Calculated properties

LaF3 (0001), top La atom (originally bonded to 9 F) carrying 2 SCH3 (the surface has 2 F fewer), 1.33 nm² cell by r²SCAN+rVV10 -> atomic charge of La from Bader analysis 2.30 e, total Bader charge of the ligands -1.28 e, outward displacement Δz of the lanthanum atom 0.00 Å, d_min(La–surface) 2.41 Å, number of remaining La–surface bonds 8